Calculations on a freestanding (101)-oriented tetragonal ZrO2 (P42/nmc) thin film with a thickness of 6 cation layers (indexed on a 3.6 × 3.6 × 5.2 Å cell, with 2 H2O taken up on each face, doped with 1 Al for Zr and 1 interstitial H per 45 Å² cell, dopants in the second cation layer) with PBEsol on r2SCAN+rVV10 geometries (remark: the same calculation in r2SCAN+rVV10 missed its lab check; the doped film is only metastable with the dopants in the middle) yield a ΔE_seg vs. mid-slab site (< 0 if segregation is favored) of -0.627 eV per Al.